{"compound": "ordered SnS0.5Se0.5", "space_group": "P21/m", "system": "nanosheet, 2 layers", "method": "rev-vdW-DF2", "electron affinity [eV]": 3.8}
{"compound": "GaIn2P3 (100) surface", "space_group": "Imm2", "system": "8.1 Å film", "method": "RPBE", "electron affinity [eV]": 3.8}
{"compound": "In2GaAs3", "space_group": "I-4m2", "system": "(100) surface, 4.2 Å film", "method": "rev-vdW-DF2", "electron affinity [eV]": 4.0}
{"compound": "BiLi2NbO6 (11-20) surface", "space_group": "R-3", "system": "10.4 Å film", "method": "HSE06@PBE", "electron affinity [eV]": 6.0}
{"compound": "Cd2SeTe", "space_group": "P3m1", "system": "(11-20) surface, 6.7 Å film", "method": "GGA-PBEsol", "electron affinity [eV]": 3.9}
{"compound": "Hf2S6Ti", "space_group": "C2/m", "system": "nanosheet, 2 layers", "method": "LDA", "electron affinity [eV]": 5.8}
{"compound": "YAlO3 (yttrium orthoaluminate)", "space_group": "R-3c", "system": "(11-20)-oriented surface, 8.0 Å film", "method": "HSE06@PBE", "electron affinity [eV]": 2.2}
{"compound": "ZnTe (zinc telluride)", "space_group": "P6422", "system": "(10-10)-oriented surface, 13.5 Å film", "lab value": "ZnTe (zincblende, F-43m): electron affinity = 3.53 eV (300 K)", "method": "GGA-PBE", "electron affinity [eV]": 4.0}